Calculated properties

crystal	symmetry	system	functional	result
tetragonal CdAu₂Li(112) surface	I4̄m2, No. 119	-	r²SCAN	surface energy 0.79 J/m2
K2NiF4-type SnBa₂O₄(001) surface	-	-	r2SCAN+rVV10	ionization energy 3.90 eV
orthorhombic RuSi₂	Cmce, No. 64	-	HSE	calculated least direct gap 1.14 eV; calculated band gap with spin-orbit coupling 1.12 eV
trigonal GaVTiN	P3̄m1, No. 164	-	r2SCAN+DMFT at 600 K with a fixed double counting, paramagnetic	paramagnet's gap by DMFT 0.0 eV; mass enhancement by DMFT 1.24; electronic heat capacity coefficient γ by DMFT, per formula unit 5.4 mJ/(mol K²); largest instantaneous local moment along one axis by DMFT 1.82 μB; paramagnet's largest lasting local moment along one axis by DMFT 0.18 μB
rhombohedral VAl₃O₆	R3, No. 146	-	r2SCAN+U	energy of formation -3.15 eV/atom
V8Co	I4/mmm	(211) surface	r²SCAN	work function 4.07 eV
Cu2FeO2(BO3)	P21/c	-	r2SCAN+U	largest atomic moment 4.00 μB; magnetisation 0.00 T; lead of parallel spins over the best other order -40 meV per magnetic atom
cubic TiNi₄GeO₈	F4̄3m, No. 216	-	HSE	energy of formation -1.94 eV/atom
trigonal IrAl₂O₆(101̄1) surface	P321, No. 150	-	r²SCAN	ionization energy 6.62 eV
trigonal Nb₂ZnSr₃O₉(101̄0) surface	P3̄m1, No. 164	-	r²SCAN	surface energy 1.02 J/m2
cubic Ga₄GeS₄	Pa3̄, No. 205	-	AMSET (on r2SCAN's bands)	mobility of electrons in the cell 543.2 cm²/(V s); mobility of holes in the cell 47.2 cm²/(V s)
half-Heusler BiNiMg	-	-	r²SCAN	relative energy of the ZrBeSi-type form 245 meV per atom